| formula | space group | system | functional | remark | electron affinity (EA) [eV] | expt. |
|---|---|---|---|---|---|---|
| Bi2Te3 | R-3m | nanosheet, 3-layer stack | DFT (r2SCAN) | - | 4.4 | Bi2Te3 (R-3m): electron affinity 5.2 eV |
| ordered Ga0.2Al0.8P0.8As0.2 | R3m | (11-20) face, t_film = 3.9 Å | AM05 | - | 3.5 | - |
| ordered Ga0.5Al0.5N | P3m1 | (11-20) face, t_film = 9.5 Å | DFT-PBE | - | 3.6 | - |
| karrooite (Ti2MgO5) | Cmcm | (001) face, t_film = 10.0 Å | DFT (r2SCAN) | - | 3.6 | - |
| c-Na3PS4 | - | (001) face, t_film = 17.3 Å | DFT (LDA) | - | 3.7 | - |
| hexagonal-diamond Ge | - | (11-20) face, d_slab = 6.0 Å, hydrogen termination | HSEsol | - | 2.8 | - |
| ordered ZnS0.5Se0.5 | P3m1 | (11-20) face, t_film = 5.8 Å | HSE06@PBE | - | 3.2 | - |
| AlGaNP | P3m1 | (11-20) face, t_film = 5.2 Å | DFT-PBEsol | - | 4.1 | - |
| PtPBr | P3m1 | nanosheet, 5-layer stack | PBE+D3(BJ) | doubtful | 4.7 | - |
| rutile TiO2 | P4_2/mnm | (101) face, t_film = 9.9 Å | DFT (LDA) | - | 5.0 | TiO2 (rutile, P42/mnm): electron affinity 4 eV (single crystal, derived from Au barrier height, assuming effective mass 9 m0, Au Schottky barrier) |
| H2CdO2 | - | nanosheet | DFT (LDA) | - | 2.3 | - |
| zinc blende MgTe | - | (110) face, t_film = 11.5 Å | DFT (r2SCAN) | - | 3.2 | - |
| ordered Sn0.25Si0.75 | Pmn2_1 | (100) face, d_slab = 10.1 Å, hydrogen termination | DFT (r2SCAN) | - | 3.6 | - |
| CaI2 | Pnnm | (001) face, t_film = 9.1 Å | DFT-PBEsol | - | 2.4 | - |
| 1T-SnSe2 | P-3m1 | sheet, 3 layers | r2SCAN+D3(BJ) | - | 5.3 | SnSe2 (P-3m1): electron affinity 5.18 eV (n-type) |
| Pb3Se2Te | P2_1/m | (010) face, t_film = 6.6 Å | DFT-PBE | - | 3.9 | - |
| ordered InTe0.5Se0.5 | C2/m | nanosheet, 2-layer stack | revTPSS | - | 4.0 | - |
| MgO | - | thin (10-10)-oriented layer, approximately 14 Å thick | HSE06@PBE | - | 2.3 | - |
| TaLi2SbO6 | R-3 | (11-20) face, t_film = 10.4 Å | DFT-PBE | - | 4.8 | - |
| Ge6As5P | - | nanosheet | DFT-PBE | doubtful | 3.8 | - |
| ordered In0.5Ga0.5P0.5As0.5 | - | thin (11-20)-oriented layer, thickness t ≈ 8 Å (ordered-cell indices), Sb substitution at the outermost As sites | r2SCAN+rVV10 | - | 3.7 | - |
| CdPbSSe | R3m | (11-20) face, t_film = 8.3 Å | DFT-PBE | - | 3.6 | - |
| GaSe | P-6m2 | nanosheet, 4-layer stack | HSE06@PBE | - | 3.7 | GaSe (phase not stated): electron affinity 3.35 eV |
| SnPbI6 | R3 | nanosheet, 2-layer stack | rev-vdW-DF2 | - | 5.6 | - |